First-principles data

## orthorhombic MoTaW₆ [Cmmm], neutral V_W (site 2 of 3), 32-atom supercell, elemental reference states
PET-OMAD-S (machine-learned potential) results
E_f: 3.40 eV

## monoclinic Cd₂Hg₂S₅Zn [Cm], neutral Cd_Hg (site 1 of 2), 50-atom supercell, elemental reference states
r²SCAN results
E_f: -1.20 eV